Computed values

## NbV5C4 (niobium vanadium carbide) (space group P4/m)
GGA-PBEsol results
density of states N(E) averaged over approximately EF ± 0.4 eV: 0.544 states/eV per atom
VRH Young's modulus: 413.6 GPa
highest Gamma-point phonon wavenumber of the calculated cell: 629.1 cm-1
mixing energy relative to Nb3C2 and V3C2 in the P4/mbm structure: 97.80 meV per atom

## Ti-Mo compound TiMo8 (space group I4/mmm), (100)-oriented surface, 9.4 Å thick layer
HSE06 results
theoretical band gap: 0.0 eV

## Mg2Sc6N (magnesium scandium nitride) (space group Fm-3m), (111)-oriented surface, 20.9 Å thick layer
r²SCAN results
average nearest-neighbor distance ⟨dNN⟩: 2.432 Å
geometric slab thickness excluding atomic radii: 18.45 Å
shortest interatomic distance d_min: 2.176 Å

## Ba4CaMg3Ge4 (space group Pm)
GGA-PBEsol results
average volume per atom: 29 Å³/atom

## Ta-Pt-Ni compound TaPt3Ni (space group C2/c)
SevenNet-0 (machine-learned potential) results
lowest ω_opt(Γ) (< 0 if imaginary): 39.90 cm-1

## Sr-Sc-Zn compound SrSc4Zn5, (110) thin film, thickness t ≈ 7 Å (ordered-cell indices), Ba substitution at the outermost Sr sites
GGA-PBEsol results
average nearest-neighbor distance ⟨dNN⟩: 2.844 Å
height difference Δz between the highest and lowest atoms: 6.537 Å
distance from a substituted site to the nearest host atom in the film: 3.422 Å

## Au4CuGa (space group Cmmm), (010) surface, 10.9 Å film
HSE06 results
remark: doubtful: it includes the strain energy of another functional's geometry
surface energy per unit area: 0.8 J/m2

## Y-Ag-Zn compound Y3AgZn2 (space group P4/mmm), (101)-oriented surface, 10.1 Å thick layer
r²SCAN results
average nearest-neighbor distance ⟨dNN⟩: 3.011 Å
geometric slab thickness excluding atomic radii: 8.828 Å
shortest interatomic distance d_min: 2.931 Å